DFT results

According to r2SCAN, boron on the gallium site neighboring the gallium self-interstitial (B_{Ga}–Ga_{i}) in GaN (charge 0, Cs symmetry, local vibrational mode: the highest of 4, mainly a stretch of N-B) has an isotope shift of the harmonic wavenumber (¹⁰B in place of ¹¹B at the defect's B) of 44.6 cm-1 and an isotope shift of the harmonic wavenumber (¹⁵N in place of ¹⁴N at an N 1.32 Å from the defect's B) of -21.8 cm-1.